DFT results

We ran HSE06 hybrid DFT on the (110) surface of Ga3As2Sb (Cmc21) (8.1 Å film) and found that its ionization potential is 5.40 eV.

We ran DFT (PBEsol) on Ti2Nb (I4/mmm) and found that its volume is 16.7 Å³ per atom.

When Ti-site Bi in n = 2 Ruddlesden–Popper Sr$_3$Ti$_2$O$_7$ (1-in-8 replacement) is calculated with r2SCAN+D3(BJ)-ATM, the substitution energy is 9.27 eV.

We ran DFT (PBEsol) on the (10-10) surface of LaRhSn (P-62m) (12.8 Å film) and found that its density of states within about 0.2 eV of the Fermi level is 0.697 states/eV per atom.

When a (110) film of Fe4Ge (about 9 Å thick, with Mo for the outermost Fe) is calculated with DFT (PBEsol), the mean distance to the nearest neighbour is 2.418 Å, the height between the outermost atoms is 7.787 Å and the distance from a replaced site to the nearest atom of the rest of the film is 2.397 Å.

We ran optPBE-vdW on a neutral Sb-site vacancy (site 6 of 7) in In$_7$GaAsSb$_7$ (Cm, #8) (48-atom cell, μ$_i$ = μ$_i$(pure element)) (remark: doubtful: it includes the strain energy of another functional's geometry) and found that its formation energy is 1.56 eV.

When Sr-site Na in Sr$_2$Al$_3$Sn (R$\bar{3}$m, #166) (1-in-8 replacement) is calculated with r2SCAN+D3(BJ) (remark: doubtful: it includes the strain energy of another functional's geometry), the substitution energy is 1.02 eV.

We ran DFT (PBEsol) on RuPb$_2$ (P4/mmm, #123) and found that its density of states within about 0.4 eV of the Fermi level is 0.990 states/eV per atom.

We ran PET-OMAD-S (machine-learned potential) on the (001) surface of Zr$_2$Ti$_2$N$_3$ (C2/m, #12) (slab thickness = 10.2 Å) and found that its surface energy is 1.96 J/m².

We ran optB86b-vdW on Mg2SeI2 (P-3m1) and found that its hole mass (harmonic mean over directions) is 0.515 m_e.

We ran DFT-LDA on the (010) surface of Ga$_6$P$_5$Sb (Cm, #8) (slab thickness = 11.7 Å) and found that its ionization potential is 5.01 eV.

When the (11$\bar{2}$0) surface of ScInN$_2$ (P3m1, #156) (slab thickness = 3.6 Å) is calculated with HSE06 hybrid DFT, the mean distance to the nearest neighbour is 2.010 Å, the distance between the film's outermost nuclei is 1.827 Å and the shortest distance between two atoms is 1.939 Å.